First-principles data

Calculations on Au5La in P6/mmm (keeping the PuAu5 lattice) with r2SCAN yield a bulk modulus of 130 GPa.
With MACE-MPA-0 (machine-learned potential), we obtain for CuLa4O7 in C2/m a bulk modulus of 116 GPa.
With r²SCAN+rVV10, we obtain for ReLi2I6 in P-31m (remark: not the ground state) a bulk modulus of 14 GPa.
With MACE-MPA-0 (machine-learned potential), we obtain for Co4V3TiGe4 in Pm a bulk modulus of 178 GPa.
With PBEsol, we obtain for ZnAg2SiSeTe3 in Cm a bulk modulus of 52 GPa.
Calculations on TlPrCdSe3 in Cmcm with MACE-MPA-0 (machine-learned potential) yield a bulk modulus of 21 GPa.
With PBEsol, we obtain for FeRb2Se2O6 in R-3m (keeping the K2FeSe2O6 lattice) a bulk modulus of 76 GPa.
Calculations on PdRbCsC2 in P3m1 with PBEsol yield a bulk modulus of 34 GPa.
Calculations on CsYbBr3 in Pm-3m with PBEsol yield a bulk modulus of 26 GPa.
Calculations on Co2ZrHfB6 in C2/m with MACE-MPA-0 (machine-learned potential) yield a bulk modulus of 267 GPa.
Calculations on Cd3BeS2Te2 in R3m with SG4 yield a bulk modulus of 53 GPa.
Calculations on HgCd3S2Te2 in Pmm2 with r2SCAN yield a bulk modulus of 49 GPa.
With PBEsol, we obtain for Pt2Pd3Ni3 in Pmmm a bulk modulus of 228 GPa.
Calculations on Zn3Hg2S5 in R3m with PET-OMAD-S (machine-learned potential) yield a bulk modulus of 67 GPa.
With PET-MAD-S 1.6 (machine-learned potential), we obtain for Sn2MoZrS8 in C2/m a bulk modulus of 39 GPa.
With r2SCAN, we obtain for TiHfN in P4/nmm a bulk modulus of 199 GPa.
Calculations on Ni2CoMgB in P4/mmm with PBEsol yield a bulk modulus of 174 GPa.
Calculations on Sn2SiGe2 in Cm with PET-OMAD-S (machine-learned potential) yield a bulk modulus of 54 GPa.
With optPBE-vdW, we obtain for carbon diselenide in P4_2/mnm a bulk modulus of 5 GPa.
With r2SCAN, we obtain for Ir6NbTi5 in Immm a bulk modulus of 250 GPa.
Calculations on Pb4Ni3 in C2/m with MACE-MPA-0 (machine-learned potential) yield a bulk modulus of 70 GPa.
With PBEsol, we obtain for KSrSb in P4/nmm a bulk modulus of 16 GPa.
Calculations on Au2Ge in Fm-3m (on the lattice of Au2Si) with BLYP yield a bulk modulus of 104 GPa.
With PBEsol, we obtain for Ga2AlAs2P in P3m1 a bulk modulus of 75 GPa.
Calculations on Pt3NbS3Se5 in P3m1 with r²SCAN+D3(BJ) yield a bulk modulus of 45 GPa.
With MACE-MPA-0 (machine-learned potential), we obtain for Ga2In2BAs5 in R3m a bulk modulus of 61 GPa.
Calculations on KLiZnS2 in I-4m2 (on the lattice of RbLiZnS2) with PBEsol yield a bulk modulus of 26 GPa.
Calculations on zinc zirconate in Pnma with rigid-ion Morse (force field) yield a bulk modulus of 117 GPa.
With MACE-MPA-0 (machine-learned potential), we obtain for AlInZn4O7 in P6_3/mmc a bulk modulus of 144 GPa.
Calculations on Au3Cr in I4/mmm with PET-OMat-S (machine-learned potential) yield a bulk modulus of 94 GPa.
Calculations on NiK2Cl5 in I4mm with PBEsol yield a bulk modulus of 16 GPa.
With r2SCAN, we obtain for tetragonal pentatantalum trisilicide a bulk modulus of 224 GPa.